{"compound": "wurtzite MgO with 1 Zn on Mg sites in a 16-formula-unit supercell", "system": "stress-free", "method": "r2SCAN+rVV10", "remark": "not checked against measurements; the wurtzite cell's phonons weren't tested", "energy relative to the rock-salt phase [meV per formula unit]": 144.0}
{"compound": "wurtzite MgO with 6 Be for Mg in 16 formula units", "system": "one quasi-random cell, stress-free", "method": "r2SCAN+rVV10", "remark": "not checked against measurements; the rock-salt cell is probably only metastable; the rock-salt cell is far from its ideal form; the wurtzite cell's phonons weren't tested", "energy relative to the rock-salt phase [meV per formula unit]": -56.9}